Computed values

According to r²SCAN+rVV10 with HSE06 band edges, an Y vacancy in Sr₂YAlTe₅ in Cmc2₁, orthorhombic (remark: further charges may be stable) has a zero phonon line (electron capture at charge -2) of 0.59 eV, a relaxation energy (electron capture at charge -2) of 0.32 eV, a mean phonon energy (electron capture at charge -2) of 16 meV, a lower bound on the Huang Rhys factor (electron capture at charge -2) of 19.4 and a classical barrier to nonradiative capture (electron capture at charge -2) of 0.06 eV.

According to r²SCAN+rVV10, the (0001) surface plane of MoSeS (molybdenum sulfide selenide) in P-3m1, trigonal (S termination above Mo, from the bulk band edges) has an ionization potential of 5.58 eV.

At the r²SCAN with HSE06 band edges level, interstitial H in BaLu2O4 in Pnma (in the growth that favours it most) shows a formation energy with Fermi level at valence band top (charge +1) of -1.54 eV and a formation energy with Fermi level at valence band top (charge -1) of 5.68 eV.

At the HSE06 level, HoSI in Pmmn, orthorhombic (remark: 4f levels left out) shows a computed layer band gap of 3.68 eV.

According to r2SCAN, a neutral Ba vacancy in α-BaCu₂Se₂ (Ba-rich) has a formation energy of 4.21 eV.

According to HSE06, a random alloy of NbVₓP₁₋ₓO₅ (x = 0.75) in Pnma, orthorhombic has a computed band gap of 3.54 eV.

According to HSE06, a substitutional Ni impurity at the Cu site in BiCuO₂ in P2₁/m, monoclinic has a transition level above valence band (+1/0) of 0.78 eV and a transition level below conduction band (+1/0) of 1.05 eV.

At the r2SCAN level, the (01-12) surface plane of K₂PbCr₂O₈ in R-3m, rhombohedral (O termination above K) shows an empty surface states below conduction bottom of 0.10 eV and a tensile surface stress averaged over directions of 0.6 N/m.